Simulation summary

At the level of a collision-limit estimate on ωB97M(2)//PBE0-D3(BJ) with Lindemann falloff, the gas-phase reaction CH2CCHCHCHCCH → CHCCHCHCHCCH + H (remark: not checked against measurements) shows a log10 of an upper bound on the rate constant in s⁻¹ (300 °C, in 100 Pa of N2) of -14.4.
According to a collision-limit estimate on PBE0-D3(BJ) with Lindemann falloff, the gas-phase reaction Al(CH3)Cl2 → Al(CH3)Cl + Cl (remark: not checked against measurements) has a log10 of an upper bound on the rate constant in s⁻¹ (300 °C, in 100 Pa of N2) of -27.3.